Formula	Symmetry	Theory	Elastic constant C33 [GPa]	Elastic constant C44 [GPa]	Hill-averaged Poisson ratio	Polycrystalline longitudinal sound velocity [km s⁻¹]	v_t (polycrystal) [km s⁻¹]	Debye temperature from elastic constants [K]
WMoVCrC2	P4mm	HSE06	551.8	155.9	0.258	7.563	4.322	646.2